Relaxed structures from a DFT study of Ir(acac) adsorbed on Ir(100)

They can include metastable forms and reference structures, such as a clean host or a free molecule. Learned potentials proposed many of the starting structures, and made any amorphous part.

A slab (C5H7Ir81O2), relaxed in rev-vdW-DF2 with the first 48 atoms held:
95
Lattice="10.9144 0 0 0 10.9144 0 0 0 27.5" pbc="T T F"
Ir 0 0 6
Ir 2.729 0 6
Ir 5.457 0 6
Ir 8.186 0 6
Ir 0 2.729 6
Ir 2.729 2.729 6
Ir 5.457 2.729 6
Ir 8.186 2.729 6
Ir 0 5.457 6
Ir 2.729 5.457 6
Ir 5.457 5.457 6
Ir 8.186 5.457 6
Ir 0 8.186 6
Ir 2.729 8.186 6
Ir 5.457 8.186 6
Ir 8.186 8.186 6
Ir 1.364 1.364 7.929
Ir 4.093 1.364 7.929
Ir 6.822 1.364 7.929
Ir 9.55 1.364 7.929
Ir 1.364 4.093 7.929
Ir 4.093 4.093 7.929
Ir 6.822 4.093 7.929
Ir 9.55 4.093 7.929
Ir 1.364 6.822 7.929
Ir 4.093 6.822 7.929
Ir 6.822 6.822 7.929
Ir 9.55 6.822 7.929
Ir 1.364 9.55 7.929
Ir 4.093 9.55 7.929
Ir 6.822 9.55 7.929
Ir 9.55 9.55 7.929
Ir 0 0 9.859
Ir 2.729 0 9.859
Ir 5.457 0 9.859
Ir 8.186 0 9.859
Ir 0 2.729 9.859
Ir 2.729 2.729 9.859
Ir 5.457 2.729 9.859
Ir 8.186 2.729 9.859
Ir 0 5.457 9.859
Ir 2.729 5.457 9.859
Ir 5.457 5.457 9.859
Ir 8.186 5.457 9.859
Ir 0 8.186 9.859
Ir 2.729 8.186 9.859
Ir 5.457 8.186 9.859
Ir 8.186 8.186 9.859
Ir 1.361 1.357 11.818
Ir 4.091 1.351 11.833
Ir 6.823 1.355 11.833
Ir 9.542 1.365 11.809
Ir 1.359 4.099 11.8
Ir 4.092 4.099 11.791
Ir 6.832 4.091 11.809
Ir 9.549 4.086 11.805
Ir 1.387 6.839 11.835
Ir 4.093 6.836 11.83
Ir 6.836 6.815 11.805
Ir 9.566 6.798 11.777
Ir 1.366 9.549 11.846
Ir 9.544 9.547 11.806
Ir 6.819 9.558 11.816
Ir 4.082 9.554 11.851
Ir 10.869 0.008 13.632
Ir 8.192 2.724 13.633
Ir 10.91 2.734 13.634
Ir 2.711 2.764 13.62
Ir 5.454 2.77 13.621
Ir 0.002 5.45 13.631
Ir 2.729 5.429 13.634
Ir 5.46 5.452 13.625
Ir 8.2 5.457 13.628
Ir 10.876 8.166 13.626
Ir 2.681 0.055 13.731
Ir 5.503 8.146 13.665
Ir 2.735 8.152 13.714
Ir 8.23 8.151 13.708
Ir 8.201 10.908 13.718
Ir 5.353 0.114 13.835
Ir 6.798 9.544 15.319
O 3.063 8.481 15.734
C 3.204 10.905 15.843
C 4.7 0.201 15.93
C 2.519 9.639 15.99
H 4.471 2.368 16.111
H 2.644 0.813 16.307
H 0.568 8.791 16.331
H 6.112 1.752 16.501
C 5.037 1.543 16.576
O 5.432 10.112 16.573
H 0.657 10.563 16.634
C 1.198 9.611 16.707
H 4.763 1.492 17.645
H 1.418 9.41 17.772

A slab (C5H7Ir81O2), relaxed in rev-vdW-DF2 with the first 48 atoms held:
95
Lattice="10.9144 0 0 0 10.9144 0 0 0 27.5" pbc="T T F"
Ir 0 0 6
Ir 2.729 0 6
Ir 5.457 0 6
Ir 8.186 0 6
Ir 0 2.729 6
Ir 2.729 2.729 6
Ir 5.457 2.729 6
Ir 8.186 2.729 6
Ir 0 5.457 6
Ir 2.729 5.457 6
Ir 5.457 5.457 6
Ir 8.186 5.457 6
Ir 0 8.186 6
Ir 2.729 8.186 6
Ir 5.457 8.186 6
Ir 8.186 8.186 6
Ir 1.364 1.364 7.929
Ir 4.093 1.364 7.929
Ir 6.822 1.364 7.929
Ir 9.55 1.364 7.929
Ir 1.364 4.093 7.929
Ir 4.093 4.093 7.929
Ir 6.822 4.093 7.929
Ir 9.55 4.093 7.929
Ir 1.364 6.822 7.929
Ir 4.093 6.822 7.929
Ir 6.822 6.822 7.929
Ir 9.55 6.822 7.929
Ir 1.364 9.55 7.929
Ir 4.093 9.55 7.929
Ir 6.822 9.55 7.929
Ir 9.55 9.55 7.929
Ir 0 0 9.859
Ir 2.729 0 9.859
Ir 5.457 0 9.859
Ir 8.186 0 9.859
Ir 0 2.729 9.859
Ir 2.729 2.729 9.859
Ir 5.457 2.729 9.859
Ir 8.186 2.729 9.859
Ir 0 5.457 9.859
Ir 2.729 5.457 9.859
Ir 5.457 5.457 9.859
Ir 8.186 5.457 9.859
Ir 0 8.186 9.859
Ir 2.729 8.186 9.859
Ir 5.457 8.186 9.859
Ir 8.186 8.186 9.859
Ir 1.359 1.366 11.802
Ir 4.077 1.354 11.776
Ir 6.807 1.369 11.802
Ir 9.544 1.373 11.804
Ir 1.345 4.109 11.837
Ir 4.094 4.081 11.809
Ir 6.828 4.09 11.816
Ir 9.535 4.098 11.848
Ir 1.366 6.821 11.825
Ir 4.11 6.812 11.805
Ir 6.833 6.814 11.829
Ir 1.35 9.534 11.828
Ir 9.574 9.546 11.818
Ir 4.091 9.552 11.79
Ir 6.822 9.565 11.8
Ir 9.551 6.816 11.85
Ir 0.002 0.025 13.636
Ir 2.727 -0.001 13.626
Ir 5.441 0.005 13.622
Ir 8.184 0.021 13.621
Ir 2.731 2.712 13.626
Ir 10.909 2.708 13.631
Ir 2.775 5.455 13.627
Ir 2.775 8.199 13.62
Ir 5.45 8.194 13.622
Ir 8.159 8.258 13.618
Ir 5.398 2.679 13.717
Ir 8.179 2.683 13.704
Ir 5.452 5.447 13.695
Ir 0.026 8.232 13.718
Ir 0.071 5.436 13.775
Ir 8.233 5.63 13.863
Ir 6.848 4.047 15.305
O 0.11 7.719 15.663
C 10.014 5.511 15.832
C 0.257 6.382 15.8
C 8.6 5.937 15.995
H 8.739 8.128 16.014
H 10.195 4.508 16.23
H 2.383 6.431 16.163
C 1.474 5.984 16.601
C 8.257 7.3 16.559
H 7.167 7.431 16.55
H 1.593 4.894 16.654
O 7.848 4.972 16.675
H 1.362 6.388 17.623
H 8.61 7.349 17.606

A slab (C5H7Ir81O2), relaxed in rev-vdW-DF2 with the first 48 atoms held:
95
Lattice="10.9144 0 0 0 10.9144 0 0 0 27.5" pbc="T T F"
Ir 0 0 6
Ir 2.729 0 6
Ir 5.457 0 6
Ir 8.186 0 6
Ir 0 2.729 6
Ir 2.729 2.729 6
Ir 5.457 2.729 6
Ir 8.186 2.729 6
Ir 0 5.457 6
Ir 2.729 5.457 6
Ir 5.457 5.457 6
Ir 8.186 5.457 6
Ir 0 8.186 6
Ir 2.729 8.186 6
Ir 5.457 8.186 6
Ir 8.186 8.186 6
Ir 1.364 1.364 7.929
Ir 4.093 1.364 7.929
Ir 6.822 1.364 7.929
Ir 9.55 1.364 7.929
Ir 1.364 4.093 7.929
Ir 4.093 4.093 7.929
Ir 6.822 4.093 7.929
Ir 9.55 4.093 7.929
Ir 1.364 6.822 7.929
Ir 4.093 6.822 7.929
Ir 6.822 6.822 7.929
Ir 9.55 6.822 7.929
Ir 1.364 9.55 7.929
Ir 4.093 9.55 7.929
Ir 6.822 9.55 7.929
Ir 9.55 9.55 7.929
Ir 0 0 9.859
Ir 2.729 0 9.859
Ir 5.457 0 9.859
Ir 8.186 0 9.859
Ir 0 2.729 9.859
Ir 2.729 2.729 9.859
Ir 5.457 2.729 9.859
Ir 8.186 2.729 9.859
Ir 0 5.457 9.859
Ir 2.729 5.457 9.859
Ir 5.457 5.457 9.859
Ir 8.186 5.457 9.859
Ir 0 8.186 9.859
Ir 2.729 8.186 9.859
Ir 5.457 8.186 9.859
Ir 8.186 8.186 9.859
Ir 9.568 1.35 11.805
Ir 1.369 1.369 11.82
Ir 4.106 1.368 11.842
Ir 6.823 1.37 11.814
Ir 1.349 4.105 11.828
Ir 4.083 4.101 11.819
Ir 6.808 4.091 11.814
Ir 9.535 4.083 11.822
Ir 1.367 6.827 11.81
Ir 4.091 6.832 11.811
Ir 6.823 6.82 11.808
Ir 9.564 6.816 11.813
Ir 1.372 9.551 11.811
Ir 4.103 9.564 11.829
Ir 6.816 9.559 11.813
Ir 9.554 9.55 11.82
Ir 2.707 2.736 13.639
Ir 2.72 5.473 13.639
Ir 5.447 5.494 13.628
Ir 0.013 8.173 13.636
Ir 2.735 8.195 13.637
Ir 5.455 8.194 13.644
Ir 8.184 8.165 13.626
Ir 0.029 10.907 13.633
Ir 2.736 0.002 13.65
Ir 5.503 0.064 13.747
Ir 8.184 2.698 13.655
Ir 10.913 2.733 13.712
Ir 5.429 2.777 13.694
Ir 10.9 5.448 13.743
Ir 8.159 5.5 13.676
Ir 8.215 10.803 13.671
O 7.82 1.15 15.243
Ir 9.433 4.073 15.37
C 6.452 0.975 15.562
C 5.815 2.319 15.776
H 4.803 2.228 16.196
C 6.513 3.464 16.394
O 7.774 3.61 16.537
H 6.786 9.951 16.475
H 4.61 4.474 16.689
C 6.296 10.905 16.711
H 6.064 5.524 16.79
H 5.232 10.716 16.912
C 5.654 4.531 17.02
H 6.761 0.42 17.617
H 5.694 4.401 18.116

A slab (C5H7Ir81O2), relaxed in rev-vdW-DF2 with the first 48 atoms held:
95
Lattice="10.9144 0 0 0 10.9144 0 0 0 27.5" pbc="T T F"
Ir 0 0 6
Ir 2.729 0 6
Ir 5.457 0 6
Ir 8.186 0 6
Ir 0 2.729 6
Ir 2.729 2.729 6
Ir 5.457 2.729 6
Ir 8.186 2.729 6
Ir 0 5.457 6
Ir 2.729 5.457 6
Ir 5.457 5.457 6
Ir 8.186 5.457 6
Ir 0 8.186 6
Ir 2.729 8.186 6
Ir 5.457 8.186 6
Ir 8.186 8.186 6
Ir 1.364 1.364 7.929
Ir 4.093 1.364 7.929
Ir 6.822 1.364 7.929
Ir 9.55 1.364 7.929
Ir 1.364 4.093 7.929
Ir 4.093 4.093 7.929
Ir 6.822 4.093 7.929
Ir 9.55 4.093 7.929
Ir 1.364 6.822 7.929
Ir 4.093 6.822 7.929
Ir 6.822 6.822 7.929
Ir 9.55 6.822 7.929
Ir 1.364 9.55 7.929
Ir 4.093 9.55 7.929
Ir 6.822 9.55 7.929
Ir 9.55 9.55 7.929
Ir 0 0 9.859
Ir 2.729 0 9.859
Ir 5.457 0 9.859
Ir 8.186 0 9.859
Ir 0 2.729 9.859
Ir 2.729 2.729 9.859
Ir 5.457 2.729 9.859
Ir 8.186 2.729 9.859
Ir 0 5.457 9.859
Ir 2.729 5.457 9.859
Ir 5.457 5.457 9.859
Ir 8.186 5.457 9.859
Ir 0 8.186 9.859
Ir 2.729 8.186 9.859
Ir 5.457 8.186 9.859
Ir 8.186 8.186 9.859
Ir 1.372 1.376 11.829
Ir 4.094 1.359 11.8
Ir 6.818 1.37 11.815
Ir 9.554 1.379 11.835
Ir 1.357 4.088 11.829
Ir 4.088 4.092 11.8
Ir 6.826 4.102 11.839
Ir 9.553 4.098 11.835
Ir 1.359 6.807 11.833
Ir 4.096 6.84 11.782
Ir 6.83 6.814 11.821
Ir 9.559 6.81 11.848
Ir 1.377 9.549 11.802
Ir 9.549 9.546 11.793
Ir 4.093 9.552 11.802
Ir 6.813 9.55 11.795
Ir 2.738 0 13.627
Ir 5.425 2.717 13.631
Ir 5.4 5.468 13.626
Ir 0.003 8.21 13.628
Ir 2.741 8.188 13.63
Ir 5.453 8.193 13.631
Ir 8.174 8.225 13.627
Ir 0.002 10.88 13.618
Ir 5.457 10.91 13.631
Ir 8.171 10.892 13.623
Ir 2.783 2.7 13.718
Ir 8.169 2.726 13.683
Ir 0.084 5.479 13.75
Ir 2.772 5.496 13.708
Ir 8.049 5.489 13.74
Ir 10.824 2.629 13.824
Ir 1.464 4.003 15.339
O 9.437 5.557 15.339
C 8.708 3.209 15.7
C 8.496 4.675 15.752
C 10.102 2.644 15.894
H 9.346 0.612 16.095
H 7.957 2.692 16.318
H 0.169 0.8 16.495
C 10.095 1.274 16.557
O 0.081 3.474 16.587
H 7.388 6.283 16.67
H 6.617 4.67 16.798
C 7.573 5.211 16.816
H 9.841 1.409 17.624
H 8.046 5.055 17.801

A slab (C5H7Ir81O2), relaxed in rev-vdW-DF2 with the first 48 atoms held:
95
Lattice="10.9144 0 0 0 10.9144 0 0 0 27.5" pbc="T T F"
Ir 0 0 6
Ir 2.729 0 6
Ir 5.457 0 6
Ir 8.186 0 6
Ir 0 2.729 6
Ir 2.729 2.729 6
Ir 5.457 2.729 6
Ir 8.186 2.729 6
Ir 0 5.457 6
Ir 2.729 5.457 6
Ir 5.457 5.457 6
Ir 8.186 5.457 6
Ir 0 8.186 6
Ir 2.729 8.186 6
Ir 5.457 8.186 6
Ir 8.186 8.186 6
Ir 1.364 1.364 7.929
Ir 4.093 1.364 7.929
Ir 6.822 1.364 7.929
Ir 9.55 1.364 7.929
Ir 1.364 4.093 7.929
Ir 4.093 4.093 7.929
Ir 6.822 4.093 7.929
Ir 9.55 4.093 7.929
Ir 1.364 6.822 7.929
Ir 4.093 6.822 7.929
Ir 6.822 6.822 7.929
Ir 9.55 6.822 7.929
Ir 1.364 9.55 7.929
Ir 4.093 9.55 7.929
Ir 6.822 9.55 7.929
Ir 9.55 9.55 7.929
Ir 0 0 9.859
Ir 2.729 0 9.859
Ir 5.457 0 9.859
Ir 8.186 0 9.859
Ir 0 2.729 9.859
Ir 2.729 2.729 9.859
Ir 5.457 2.729 9.859
Ir 8.186 2.729 9.859
Ir 0 5.457 9.859
Ir 2.729 5.457 9.859
Ir 5.457 5.457 9.859
Ir 8.186 5.457 9.859
Ir 0 8.186 9.859
Ir 2.729 8.186 9.859
Ir 5.457 8.186 9.859
Ir 8.186 8.186 9.859
Ir 1.365 1.364 11.828
Ir 4.094 1.365 11.823
Ir 6.822 1.364 11.817
Ir 9.55 1.364 11.823
Ir 1.364 4.094 11.815
Ir 4.09 4.095 11.811
Ir 6.821 4.092 11.821
Ir 9.552 4.094 11.813
Ir 1.364 6.821 11.816
Ir 4.092 6.822 11.815
Ir 6.822 6.821 11.821
Ir 9.551 6.821 11.815
Ir 1.365 9.549 11.815
Ir 4.091 9.549 11.813
Ir 9.553 9.548 11.811
Ir 6.822 9.55 11.821
Ir 2.734 2.734 13.636
Ir 10.91 2.734 13.636
Ir 0.001 5.46 13.639
Ir 2.728 5.46 13.639
Ir 5.452 5.457 13.637
Ir 8.191 5.457 13.637
Ir 0.001 8.183 13.639
Ir 2.728 8.183 13.639
Ir 5.452 8.186 13.637
Ir 8.191 8.186 13.637
Ir 2.733 10.909 13.636
Ir 10.91 10.909 13.635
Ir 5.446 2.74 13.7
Ir 8.196 2.739 13.701
Ir 5.447 10.904 13.701
Ir 8.197 10.903 13.7
Ir 6.822 1.364 15.389
O 6.8 2.778 16.862
O 6.848 10.864 16.862
C 6.849 0.125 18.138
C 6.808 2.604 18.138
H 5.898 4.466 18.64
H 7.665 4.491 18.641
H 5.992 9.153 18.648
H 7.76 9.175 18.635
C 6.831 1.364 18.787
C 6.79 3.886 18.92
C 6.871 9.757 18.921
H 6.835 1.364 19.875
H 6.792 3.711 20.002
H 6.876 9.933 20.002
